DFT results

monoclinic In$_2$Al$_5$AsSb$_4$P$_2$ [Cm, monoclinic] by HSE06@PBE -> theoretical band gap 1.22 eV
α-silicon nitride [P31c, trigonal], nitrogen-site carbon (site 2 of 4), 1 in 16 by PBE+D3(BJ) (remark: doubtful) -> net spin magnetic moment per cell 0.500 μB, max. atomic spin moment m$_s$ 0.182 μB
orthorhombic ordered CrP$_{0.5}$As$_{0.5}$ [Pmn2$_1$, orthorhombic], (100) slab, 9.3 Å film by GGA-PBE (remark: doubtful: it includes the strain energy of another functional's geometry) -> surface formation energy 1.79 J m⁻²
cubic TiNi$_5$ [F$\bar{4}$3m, cubic], neutral titanium monovacancy, 24-atom cell, Ni-rich by WC (remark: doubtful: it includes the strain energy of another functional's geometry) -> defect formation enthalpy ΔH$_f$ 3.98 eV
CaMoO4 [I41/a], (001) surface, 8.3 Å film by DFT-LDA -> electron affinity 4.30 eV
orthorhombic ordered Sc$_{0.75}$In$_{0.25}$N [Cmmm, orthorhombic] by DFT-LDA -> unit-cell edge length a 6.289 Å, b-axis length 8.988 Å, unit-cell edge length c 3.172 Å
w-boron nitride, (10$\bar{1}$0) slab, 6.6 Å film by GGA-PBE -> ionization potential 5.73 eV
WZ indium(III) phosphide, (10$\bar{1}$0) slab, 14.6 Å film by PET-MAD-S 1.6 (machine-learned potential) -> surface formation energy 0.63 J m⁻²; vs lab value: InP (F-43m): surface energy 0.86 J/m² ((110) face, fracture surface energy)